First-principles data

According to PET-OMat-S (machine-learned potential), FeRh2Zn (P4/mmm) has an elastic constant C44 of 94.66 GPa, a Poisson's ratio (Hill average) of 0.309, a longitudinal speed of sound in a polycrystal of 5.323 km/s, a transverse speed of sound in a polycrystal of 2.801 km/s and an elastic Debye temperature of 389.8 K.